Computed values

ZrMo2O5 (space group No. 63)
functional: r2SCAN
theoretical electronic band gap: 1.30 eV

ullmannite-type IrSbSe (space group P213)
functional: G0W0 with spin-orbit coupling
theoretical electronic band gap: 1.64 eV

ThCuSbSe (space group P21/c)
functional: r2SCAN
theoretical electronic band gap: 0.00 eV

Cs3Bi2CuS5 (space group No. 160)
functional: r2SCANh
theoretical electronic band gap: 0.89 eV